reaction SiCl2(NH3)(g) + e⁻ → SiCl(NH3)⁺(g) + Cl⁻(g) + e⁻ by B2GP-PLYP-D3(BJ)//ωB97X-D3(BJ) (remark: not checked against measurements) => thermochemical threshold energy at 0 K 7.03 eV
the gas-phase dissociative ionization e⁻ + TiEtCl → TiCl⁺ + C2H5 + 2 e⁻ by PBE0-D3(BJ)//ωB97X-D3(BJ) (remark: not checked against measurements) => thermochemical threshold energy at 0 K 9.52 eV
dissociative (e,2e) reaction of gas-phase TaCl yielding Ta⁺ and atomic Cl by PBE0-D3(BJ)//ωB97X-D3(BJ) (remark: not checked against measurements; includes a large, rough spin-orbit shift; a ground state's spin is unsure; an atom's spin-orbit lowering may be too small) => thermochemical threshold energy at 0 K 11.72 eV
gas-phase dissociative electron attachment e⁻ + Ru(EtCp)Me → Ru(EtCp)⁻ + CH3 by B2GP-PLYP-D3(BJ)//ωB97X-D3(BJ) (remark: not checked against measurements; a ground state's spin is unsure) => thermochemical threshold energy at 0 K 2.52 eV
gas-phase dissociative ionization e⁻ + InMe2(SH) → InMe2 + SH⁺ + 2 e⁻ by PBE0-D3(BJ)//ωB97X-D3(BJ) (remark: not checked against measurements) => thermochemical threshold energy at 0 K 13.72 eV
the gas-phase dissociative ionization e⁻ + OiPr → iPr⁺ + O + 2 e⁻, parent molecule: isopropoxyl radical by PBE0-D3(BJ)//ωB97X-D3(BJ) (remark: not checked against measurements) => thermochemical threshold energy at 0 K 11.26 eV
reaction SnCl4(PH3)(g) + e⁻ → SnCl3(PH3)(g) + Cl⁻(g) by ωB97M-V//ωB97X-D3(BJ) (remark: not checked against measurements) => thermochemical threshold energy at 0 K -0.11 eV
the gas-phase dissociative electron attachment e⁻ + InMe(iPr) → InMe + iPr⁻ by r2SCAN-D4//ωB97X-D3(BJ) (remark: not checked against measurements) => thermochemical threshold energy at 0 K 1.09 eV
reaction RhBr(CO)3(g) + e⁻ → Rh(CO)3⁺(g) + Br⁻(g) + e⁻ by CCSD(T)//ωB97X-D3(BJ) (remark: not checked against measurements) => thermochemical threshold energy at 0 K 7.41 eV
the gas-phase dissociative electron attachment e⁻ + SiH2(OEt)2 → SiH2(OEt) + OEt⁻ by PBE0-D3(BJ)//ωB97X-D3(BJ) (remark: not checked against measurements) => thermochemical threshold energy at 0 K 3.24 eV
the gas-phase dissociative electron attachment e⁻ + Ti(NMe2)(OH)3 → Ti(NMe2)(OH)2 + OH⁻ by ωB97M-V//ωB97X-D3(BJ) (remark: not checked against measurements) => thermochemical threshold energy at 0 K 2.73 eV
gas-phase dissociative ionization e⁻ + SiMe2F2 → SiMeF2⁺ + CH3 + 2 e⁻ by CCSD(T)//ωB97X-D3(BJ) (remark: not checked against measurements) => thermochemical threshold energy at 0 K 11.84 eV